Simulation summary

A (100) slab of KBiO₂ (potassium bismuth oxide) (C2/c) (t_film = 9.6 Å) was studied in DFT (r2SCAN), where its ionization potential equals 5.5 eV.

Ruddlesden-Popper Ba₂O₄Zr(100) surface (I4/mmm) (t_film = 10.4 Å) was studied in WC, where its ionization potential equals 3.3 eV.

A 2D form of ordered ZrS₁.₂₅Se₀.₂₅Te₀.₅ (Pm) (1 monolayer) was studied in r2SCAN+D3(BJ), where its ionization potential equals 5.3 eV.

The (100) surface of K2CdGeSe4 (I-42m) (11.9 Å film) was studied in r2SCAN+D3(BJ), where its ionization potential equals 5.9 eV.

A (100) slab of strontium selenite (SrSeO₃) (Pnma) (t_film = 12.5 Å) was studied in TM, where its ionization potential equals 5.6 eV.

Within DFT-PBEsol, AcCFN₂(010) surface (P2₁/m) (t_film = 6.2 Å) is found to have an ionization potential of 4.8 eV.

A (010) slab of hafnia (HfO₂) (C2/m) (t_film = 11.8 Å) was studied in DFT (r2SCAN), where its ionization potential equals 6.8 eV.

Within DFT-PBEsol, ordered In₀.₂Ga₀.₆Al₀.₂P(100) surface (Imm2) (t_film = 5.9 Å) is found to have an ionization potential of 5.3 eV.

rock-salt silver(I) fluoride(001) surface (Fm3̄m) (t_film = 9.8 Å) was studied in DFT-PBEsol, where its ionization potential equals 6.2 eV.

A neutral bromine monovacancy (next to 3 Ca) in a sheet of Ca₂MnBr₆ (calcium manganese bromide) (27-atom supercell) was studied in r2SCAN+rVV10 (remark: doubtful), where its ionization potential equals 3.2 eV.

Within HSE06+D3, a 2D form of HfPt₃Se₈ (hafnium platinum selenide) (C2/m) (1 monolayer) is found to have an ionization potential of 5.8 eV.

A (010) slab of RbGaP (rubidium gallium phosphide) (C2/m) (t_film = 4.0 Å) was studied in N12-SX, where its ionization potential equals 2.2 eV.